NH4CsF2 (Pnma), Ba on Cs's site | HSE06 | transition level ε(+/0) measured from the VBM: 7.60 eV | transition level ε(+/0) measured down from the CBM: 0.12 eV
fluorite-type PtSn2 | r²SCAN | ΔEf: -0.44 eV/atom
YNi6Si4(10-10) surface (P-6m2), outermost layer 2 Ni, subsurface Si and, on the other side, outermost layer Y, subsurface Ni | r²SCAN | average surface energy of the two slab faces: 2.10 J m⁻² | mean surface stress (fxx + fyy)/2 (tension positive): 0.2 N/m
tetragonal Na3PS4 (P-421c), (100) surface, ending in S over S and Na3P, from the bulk band edges | r²SCAN | ionization potential (IP): 5.97 eV